First-principles data

EuNi4Sb2 [I4/mcm] / PBEsol (remark: without LO-TO splitting) / top zone-centre optical mode 270 cm⁻¹
rhombohedral InNaO₂ [No. 166] / PBEsol / crystal density 5.659 g cm⁻³ / ⟨d_NN⟩ 2.267 angstrom / a-axis lattice constant 3.245 angstrom / cell parameter along the c axis 16.39 angstrom / average O-site bond length (6 nearest neighbors) 2.324 angstrom; vs lab value: a = 3.235, c = 16.35 Å (CsCl2I type)
rhombohedral STeY₂ [No. 166] / PBEsol / a-axis lattice constant 4.030 angstrom / cell parameter along the c axis 20.53 angstrom / crystal density 5.822 g cm⁻³ / ⟨d_NN⟩ 2.805 angstrom
triclinic C₂₂H₁₈O₂ [No. 2], at 1 GPa / CHGNet 0.3.0+D3(BJ) (machine-learned potential) (remark: doubtful: it relaxed to a cell whose proportions differ from the given one's by over 8%; without LO-TO splitting) / top zone-centre optical mode 3148 cm⁻¹
Pd4Cu3Ge [I4/mmm], +1.2% biaxial strain in the (001) plane / r2SCAN / lattice strain perpendicular to the (001) planes -1.469 %
hexagonal BaCo₂H₆ [No. 191] / rSCAN / DOS near E_F (about ±0.2 eV) 0.285 states/eV per atom / DOS spin polarization near E_F -64.15 % / max. atomic spin moment m_s 1.203 μB
cubic UV₂ [No. 227] / HISS / DOS near E_F (about ±0.2 eV) 1.201 states/eV per atom
rhombohedral AuIO₂Sr₂ [No. 166], on the lattice of Ba2AuO2I / LAK / computed energy gap 2.78 eV